Calculated properties

Task: estimate the r2SCAN+D3(BJ) result for ordered GaP$_{0.5}$Sb$_{0.5}$ in P3m1, trigonal (ordered, space group P3m1, 25% unlike pairs).
Answer: theoretical band gap E$_g$ 0.00 eV

Q: What does rev-vdW-DF2 give for Ti$_3$Ru$_2$Fe in P4/mmm, tetragonal (pressure: 6 GPa)?
A: The theoretical band gap E$_g$ is 0.00 eV.

Task: estimate the HSEsol result for Pb$_4$Si$_3$ in R3m, rhombohedral.
Answer: theoretical band gap E$_g$ 0.00 eV

Q: What does v2-sregTM give for HfTiTe4 in P2/m?
A: The theoretical band gap E$_g$ is 0.00 eV.

Q: What does DFT-LDA give for HfSSe in P6$_3$mc, hexagonal (ε_[1$\bar{1}$00] = +0.75%, uniaxial)?
A: The theoretical band gap E$_g$ is 0.42 eV.

Task: estimate the DFT (PBEsol) result for Co$_4$Fe$_3$Pd in P$\bar{6}$m2, hexagonal.
Answer: theoretical band gap E$_g$ 0.00 eV

Q: What does r2SCANh give for GeBr3 in R-3 (on the lattice of SiBr3)?
A: The theoretical band gap E$_g$ is 3.80 eV.

Task: estimate the WC result for BaHfP2 in R-3m.
Answer: theoretical band gap E$_g$ 0.00 eV